Crystal & Symmetry & System & Theory & Remark & Result \\
\hline
cubic Ni & Fm-3m & unsupported nanowire of diameter 0.56 nm with its axis along [111], made, 14 atoms per unit cell & RPBE on rescaled PBEsol geometries & not checked against measurements & energy per atom relative to the bulk crystal at 0 K 1.063 eV per atom; excess energy per unit nominal surface area at 0 K 2.16 J m⁻² \\
cubic ScAl & Pm-3m & unsupported nanowire of diameter 1.26 nm with its axis along [111], made, Al19Sc19 per period, 38 atoms in total & r2SCAN & not checked against measurements; partly reconstructed from the ideal cut; magnetic here, unlike the bulk, perhaps spuriously & energy per atom relative to the bulk crystal at 0 K 0.525 eV per atom; excess energy per unit nominal surface area at 0 K 1.38 J m⁻² \\
cubic ZrN & Fm-3m & unsupported nanowire of diameter 0.45 nm with its axis along [100], made, Zr3N3 per period, 6 atoms in total & r2SCAN & not checked against measurements; magnetic here, unlike the bulk, perhaps spuriously & energy per atom relative to the bulk crystal at 0 K 1.615 eV per atom; excess energy per unit nominal surface area at 0 K 2.41 J m⁻² \\
orthorhombic TiSi2 & Cmcm & unsupported 1.58-nm-thick nanosheet with (010) faces, made, 11-atomic-layer slab, Si-terminated on both sides, unrelaxed spacing of 1.99 Å to the subsurface Ti layer & PBEsol on rescaled r2SCAN geometries & not checked against measurements & energy per atom relative to the bulk crystal at 0 K (excess atoms referenced to diamond-structure Si) 0.191 eV per atom; E_excess/A_nominal at 0 K (surplus atoms vs. diamond Si) 1.72 J m⁻² \\